Simulation summary

Ca2BiScO6 [P21/c]
functional: HSE06
computed least direct gap: 4.10 eV
density: 5.59 g/cm³
energy above competing phases: -20 meV/atom

(01-18)-oriented Fe6CoGe surface [#166]
functional: r²SCAN
surface energy: 2.17 J/m²

Sc2AsTe [R-3m]
functional: r²SCAN+rVV10
formation energy: -1.53 eV per atom

Ba3Au2O [Cmcm]
functional: r²SCAN+rVV10
magnetic moment: 0.00 μB per atom

Ni2Bi3 [#167]
functional: r²SCAN+rVV10
density: 11.31 g/cm³
energy above competing phases: 26 meV/atom
cohesive energy: 3.45 eV/atom
states at Fermi level: 0.54 per eV per atom

CaLaGe3 [#69]
functional: r²SCAN
shear modulus: 31 GPa
Young's modulus: 78 GPa

Ti6OF [#163]
functional: Meep, on r²SCAN
wire-grid extinction ratio at 248 nm: 21.0 dB
wire-grid transmittance at 248 nm: 48 %

(110)-oriented Sc4Pd3Cu surface [#123]
functional: r²SCAN
surface energy: 1.32 J/m²

Sr3P4 [#43]
functional: derived from AMSET without the carriers' screening of phonons (r²SCAN's bands fitted to HSE06's, with spin-orbit coupling), and from the phonons' Boltzmann equation (r²SCAN+rVV10)
peak figure of merit with holes at 600 K for the lattice scaled from 300 K: 0.332

monoclinic ScOF [P21/c]
functional: PBE0
magnetic moment: 0.00 μB per atom

(010)-oriented Ag2AsSe3 surface [#44]
functional: r²SCAN
work function: 5.40 eV

lithium metagermanate (Li2GeO3) [#36], element: Li
functional: r²SCAN, harmonic
lowest optical phonon at Γ (negative if imaginary) by r2SCAN: 155 cm⁻¹
highest phonon at Γ without the LO shift by r2SCAN: 810 cm⁻¹
lowest phonon among the waves that double the cell (negative if imaginary) by r2SCAN: 96 cm⁻¹
most imaginary phonon (negative, or 0 if there is none) by r2SCAN: 0 cm⁻¹
top of the phonon spectrum by r2SCAN: 903 cm⁻¹
mean phonon frequency by r2SCAN: 421 cm⁻¹

SrCu4P3 [#123]
functional: r²SCAN
resistivity at 300 K of a square wire 8 nm wide in r2SCAN: 40.8 μΩ cm

InAl2As3 [#9]
functional: HSE06
computed least direct gap: 2.04 eV

Cu2CdSiTe4 [#121], gap: HSE06, wavelength: 589, thickness: 500
functional: r²SCAN with independent particles and HSE06's gap
spread of the onset of absorption between polarisations: 0.03 eV
absorption coefficient at 589 nm: 18.40 per μm
limiting solar efficiency of a film 500 nm thick: 31.3 %
electronic permittivity by independent particles: 9.51

(001)-oriented MgPd2 surface [#62]
functional: r²SCAN
surface energy: 1.51 J/m²

ordered Hf0.75Zr0.25O2 [#3]
functional: HSE06
computed band gap: 6.24 eV

InGeO3 [P-31m]
functional: the study of doping limits (r²SCAN, against HSE06's band edges)
n-type doping limit below the conduction-band bottom: -0.72 eV

CuAlOTe [P4/nmm]
functional: r²SCAN
width of the hyperbolic range of photon energy: 0.14 eV
chroma C*: 11
lightness L*: 63
redness a*: 0.00
yellowness b*: -11
least plasma energy over polarisations: 1.46 eV

Li2TcF6 [#136]
functional: r²SCAN
remark: the magnetic order is undecided
largest atomic moment: 1.74 μB
magnetisation: 0.00 T
lead of parallel spins over the best other order: -0.4 meV per magnetic atom

In3GaP4 [P-43m]
functional: r²SCAN+rVV10
density: 4.64 g/cm³
energy above competing phases: 18 meV/atom
cohesive energy: 3.52 eV/atom

Na4Cu3FeO8 [R-3m]
functional: r²SCAN+U, quasi-harmonic to first order
mean linear thermal expansion at 300 K by r2SCAN+U: 14.1 10⁻⁶/K
mean linear thermal expansion from 300 to 1000 K by r2SCAN+U: 16.1 10⁻⁶/K
mean Grüneisen parameter at 300 K by r2SCAN+U: 1.55
thermal pressure coefficient at 300 K by r2SCAN+U: 5.06 MPa/K

Ni5SbTe2 [#139]
functional: r²SCAN
phonon-limited resistivity at 300 K: 29.0 μΩ cm

LaV3O9 [#11]
functional: r²SCAN
computed band gap: 2.93 eV

CuHg2BS4 [#82], temperature: 300
functional: HSE06
lattice thermal conductivity along c at 300 K by the Boltzmann equation in HSE06: 0.89 W/(m K)

face-centered cubic samarium
functional: r²SCAN
density: 7.37 g/cm³
states at Fermi level: 1.24 per eV per atom
measured: Sm (α, R-3m): density 7.54 g/cm³ (293 K)

Y2AsS [R-3m]
functional: r²SCAN
volume: 22.9 Å³ per atom

defect chalcopyrite CdAl2Te4 [I-4], (110) surface
functional: r²SCAN+rVV10
remark: may be polar
surface energy: 0.60 J/m²

LiMnTiO4 [#74]
functional: r²SCAN+U
density: 3.89 g/cm³
energy above competing phases: 22 meV/atom

BiGaO3 [#54]
functional: r²SCAN+rVV10
lattice thermal conductivity in its best direction at 300 K by the Boltzmann equation in r2SCAN: 3.74 W/(m K)

Cu2AlSe3 [#9]
functional: Boltzmann equation in r²SCAN
remark: without scattering by electrons; metallic, and in good metals electrons carry most of the heat; the lattice part leaves out scattering by electrons, so may be too high
ratio of the best direction's lattice thermal conductivity to the worst's at 300 K by the Boltzmann equation in r2SCAN: 1.15
lattice thermal conductivity in its worst direction at 300 K by the Boltzmann equation in r2SCAN: 7.62 W/(m K)
mean lattice thermal conductivity at 300 K by the Boltzmann equation in r2SCAN: 8.06 W/(m K)

Sc4AsS3 [#139]
functional: r²SCAN
formation energy: -2.00 eV per atom